an extra Na atom in amorphous TaC, relaxed from the largest voids, mean over sites | r2SCAN (remark: a learned potential made the glass) | Bader charge of Na (at the easiest hop's saddle) 0.77 e | Bader volume of Na (at the easiest hop's saddle) 6.8 Å³ | magnetic moment of Na (at the easiest hop's saddle) 0.0 μB | distance from Na to its nearest atom (at the easiest hop's saddle) 2.18 Å
alpha-quartz silica (P3$_2$21, No. 154), Fe at the Si position ($\mathrm{Fe_{Si}}$), total magnetic moment 4 μB for q = 0 and 5 μB for q = -1, metastable configuration at q = -1 | HSE06 + one-dimensional multiphonon theory (remark: from an extrapolated curve; other routes probably dominate; depends on where the coupling is taken; such values missed their lab check badly, and real capture can be far faster) | direct multiphonon capture cross-section at 300 K (hole capture at charge -1) 3.4e-21 cm² | direct multiphonon capture cross-section at 150 K (hole capture at charge -1) 3.5e-21 cm² | direct multiphonon capture cross-section at 450 K (hole capture at charge -1) 4.6e-21 cm² | direct multiphonon capture coefficient at 300 K (hole capture at charge -1) 1.9e-14 cm³/s | activation energy of the capture cross-section near 300 K (hole capture at charge -1) 0.01 eV
B-tantalum pentoxide, interstitial Cl atom ($\mathrm{Cl_{i}}$) | HSE06 (remark: this charge state isn't settled) | distance from the Cl atom to its nearest neighbour, O (charge +5) 1.50 Å | distance from the Cl atom to its nearest neighbour, O (charge +3) 1.57 Å | distance from the Cl atom to its nearest neighbour, O (charge +1) 1.77 Å | distance from the Cl atom to its nearest neighbour, O (charge -1) 2.44 Å
2H-tungsten diselenide, B at the W position ($\mathrm{B_{W}}$) | r²SCAN+rVV10 | Bader charge of the B atom (defect charge -2) 0.79 e
the reaction CH3C(O)NCH* → CH3C(O)NC* + H* on Ru(10-15) | rev-vdW-DF2 (remark: this method missed its lab check) | activation barrier from the adsorbed reactant 0.42 eV
β-Si3N4(0001) with 6.0 NH2 and 6.0 NH per nm², etch step (*N)2ZrF2 + H2O(g) → (*N)ZrF2(OH) + *NH (H2O breaking the Zr-N back bond; once the site has reacted with 1 HF; Zr in place of the reacting Si atom; the site also has a dative bond to *NH; the site also has a dative bond to *NH2), 1.50 nm² cell | transition-state theory on HSE06-D3(BJ)//r²SCAN+rVV10 (remark: r2SCAN+rVV10 missed its lab check on barriers) | log10 of the rate of crossing the barrier in s⁻¹ (from the gas at 1 Torr, per free site, 25 °C) -11.0 | log10 of the rate of crossing the barrier in s⁻¹ (from the gas at 1 Torr, per free site, 250 °C) -5.7 | log10 of the rate of crossing the barrier in s⁻¹ (from the gas at 1 Torr, per free site, 600 °C) -2.7 | log10 of the rate constant of crossing the barrier in s⁻¹ (from the adsorbed state, 25 °C) -9.9 | log10 of the rate constant of crossing the barrier in s⁻¹ (from the adsorbed state, 250 °C) -0.7 | log10 of the rate constant of crossing the barrier in s⁻¹ (from the adsorbed state, 600 °C) 4.2
Sc(CH3NC(CH3)NCH2) adsorbed on Al/Sc-terminated Al3Sc(111) precovered with 12.1 N per nm², 1.16 nm² cell | optB88-vdW//rev-vdW-DF2 (remark: the same calculation in rev-vdW-DF2 missed its lab check on clean surfaces; the surface itself rearranges; the layer rearranges into a lower form than its reference; the layer has a lower arrangement that the search missed; may include a further rebuilding of the surface) | formation energy (against Sc(s), CH4(g), NH3(g) and H2(g)) -0.38 eV
the gas-phase ion-pair formation e⁻ + AlCl3(C2H4) → AlCl2(C2H4)⁺ + Cl⁻ + e⁻ | r²SCAN-D4//ωB97X-D3(BJ) (remark: not checked against measurements) | thermochemical threshold energy at 0 K 8.03 eV
breaking of the Si–Cl bond in SiH$_3$-Cl by aqueous HF$_2$⁻, associative pathway, 3 additional explicit waters, etchant concentration 1 mol/L | r²SCAN-D4/SMD//B3LYP-D4 (remark: this method missed its lab check) | Gibbs energy of the reactant complex relative to the separated reactants (25 °C) 12.3 kJ/mol | Gibbs energy of the intermediate relative to the separated reactants (adduct, 25 °C) -18.9 kJ/mol | Gibbs energy of the product complex relative to the separated reactants (25 °C) -28.6 kJ/mol
SiHI$_3$ on the Si/Ti-terminated C54 TiSi$_2$(131) surface (a < b < c setting) | detailed balance with unit sticking on r²SCAN+rVV10//rev-vdW-DF2 (remark: the same calculation in rev-vdW-DF2 missed its lab check on binding energies; an adsorbate has partly split; some starts fell apart, so it may be short-lived) | log10 of the desorption rate constant in s⁻¹ (200 °C) -9.3 | log10 of the desorption rate constant in s⁻¹ (300 °C) -4.8 | log10 of the desorption rate constant in s⁻¹ (400 °C) -1.7
atomic Cl adsorbate on the NiSi (010) facet terminated by both Ni and Si, axes b < a < c, 1.7 Cl atoms/nm², most stable site | rev-vdW-DF2 | vibrational frequency of Cl in the fixed host (lowest of three modes) 71 cm⁻¹ | vibrational frequency of Cl in the fixed host (middle of three modes) 88 cm⁻¹ | vibrational frequency of Cl in the fixed host (highest of three modes) 289 cm⁻¹
2-atom Co cluster on TiN(111) capped by 1 ML O occupying the N sites of the following layer, no reaction with the surface | r²SCAN+rVV10 (remark: this method missed its lab check; its magnetic state differs between methods; an idealized termination) | energy of the heaped or upright form less the flat-lying form 0.73 eV
gaseous GaBr2I, name: dibromoiodogallium | B2GP-PLYP-D3(BJ)//ωB97X-D3(BJ) (remark: not checked against measurements) | adiabatic ionization energy 9.77 eV | adiabatic electron affinity 2.01 eV
4-layer stack of InSe in AbbA BccB CbbC BccB stacking, stacking listed bottom to top, anions in uppercase | r²SCAN+rVV10 (remark: not checked against measurements) | valence band maximum relative to the vacuum above (at 0.11 of the way from Γ to K) -5.741 eV | share of the valence band maximum on layer 1 from the bottom 17 % | share of the valence band maximum on layer 2 from the bottom 36 % | share of the valence band maximum on layer 3 from the bottom 34 % | share of the valence band maximum on layer 4 from the bottom 14 % | conduction band minimum relative to the vacuum above (at Γ) -4.548 eV
amorphous oxide with a metal composition of In:Ga:Zn = 1:1:2, O atom (neighbours Zn at 1.88 Å (which has 3 O), Zn at 2.09 Å (4 O), In at 2.13 Å (5 O), In at 2.26 Å (6 O); 2.23 Å from the defect) at an O vacancy (charge +2; the missing O was bonded to 1 Ga and 2 Zn; nearest metals Zn at 1.9 Å, Zn at 2.1 Å, Ga at 2.6 Å, Ga at 3.1 Å and Zn at 3.2 Å) | LAK on r²SCAN geometries (remark: such values missed their lab check; a learned potential made the glass) | quadrupole coupling C_Q of ¹⁷O -2.15 MHz | field-gradient asymmetry η 0.58
polar orthorhombic (Pca21) ZrO2 with Y on 6.25% of the cation sites and Nb on 6.25% of the cation sites, stress-free, one quasi-random Zr28Y2Nb2O64 cell, uniform polarization reversal through the tetragonal structure | r²SCAN+rVV10 (remark: not checked against measurements) | energy of the reversed state relative to the start, with the dopants left in place -3.1 meV per formula unit | spontaneous polarization (half the charge switched along c) 53.0 μC/cm²
gaseous tricarbonyl(nitrosyl)cobalt (Co(CO)3(NO)), N atom (bonded to O and Co), isolated-molecule calculation | HSE06 ΔSCF on r²SCAN+rVV10 geometries | core-level N 1s binding energy (from the vacuum level, calibrated to one measured line) 408.67 eV | core-level N 1s binding-energy shift (relative to N bonded to 3 H in gaseous NH3) 3.15 eV
bare (110) face of tungsten, reaction Ru(tmm)(CO)3 → Ru(tmm)(CO)2* + CO* (Ru(tmm)(CO)3 = tricarbonyl(trimethylenemethane)ruthenium) at a full inhibitor layer of butanethiol (bound by BuSH → C4H9* + S* + ½ H2; 2.7 per nm²), lateral cell area 1.48 nm², under 10 Pa of gas | transition-state theory on rev-vdW-DF2//r²SCAN+rVV10 (remark: not checked against measurements; the inhibitors move aside, over an unknown barrier; the product can fall back, so it assumes a further step that takes 1 s; with estimated vibrations) | log10 of the net rate per site in s⁻¹, ignoring competing reactions (150 °C) -5.7 | log10 of the net rate per site in s⁻¹, ignoring competing reactions (250 °C) -7.8 | log10 of the net rate per site in s⁻¹, ignoring competing reactions (350 °C) -9.2
indium gallium oxide (amorphous, 3 In per 1 Ga), O atom (of a hydroxyl; neighbours Ga at 1.93 Å (which has 4 O), In at 2.23 Å (6 O); H at 0.980 Å; 0.98 Å from the defect) at interstitial H (charge +1; as a hydroxyl; nearest metals Ga at 2.5 Å, In at 2.7 Å, Ga at 2.9 Å, Ga at 3.2 Å and In at 3.2 Å), 1 eV line broadening, absolute energy scale set by the measured peak of ZnO | r²SCAN with half a core hole (remark: not checked against measurements; a learned potential made the glass) | peak cross-section of the O K-edge absorption (1st of 2 peaks) 1.09 Mb | peak cross-section of the O K-edge absorption (2nd of 2 peaks) 1.16 Mb
Si(100)-(2×1) surface with one NH$_2$ and one H per dimer (all NH$_2$ on the same side of the dimer row), etch step (*Si)2(*SiH)Si(NH2) + H2O(g) + H2O(g) → (*Si)(*SiH)Si(NH2)(OH) + *SiH + H2O(g) (H2O breaking the Si-Si back bond, with a second H2O as the proton's relay), periodic slab with a lateral area of 1.18 nm² | r²SCAN+rVV10 | change in the cell's outward dipole (at the transition state, from the surface before the step) 0.25 e Å | change in the cell's outward dipole (after the step, with any gaseous product gone, from the surface before the step) 0.01 e Å
isolated system of one neutral selenium atom and one neutral osmium atom, lowest state found, head-on (180° c.m. scattering), c.m. energies | scalar-relativistic MP2 (remark: not checked against measurements) | distance of closest approach (at 300 eV) 0.917 Å | distance of closest approach (at 1000 eV) 0.679 Å | distance of closest approach (at 3000 eV) 0.503 Å
adsorbed MoOI on silicon-terminated MoSi$_2$(10$\bar{1}$1) (hexagonal polymorph) | optB88-vdW//rev-vdW-DF2 (remark: the same calculation in rev-vdW-DF2 missed its lab check) | adsorption energy (negative if bound) -5.66 eV | formation energy (against Mo(s), HI(g), H2O(g) and H2(g)) -2.51 eV
hydroxylated m-HfO$_2$(001) with 7.6 bridging OH groups per nm², reaction O-H* + O-MoO2Cl* → (O)2MoO2* + HCl (later ligand exchange; following O-H* + MoO2Cl2 → O-MoO2Cl* + HCl; the grafted Mo is bonded to two O and one OH of the surface), 1.06 nm² slab cell | r²SCAN+rVV10 (remark: the saddle covers only part of the step) | zero-point correction to the activation barrier 0.00 eV
gaseous Mn(tfac)2, tfac: trifluoroacetylacetonato | ωB97M(2)//PBE0-D3(BJ) | energy of the quartet relative to the sextet 70.8 kJ/mol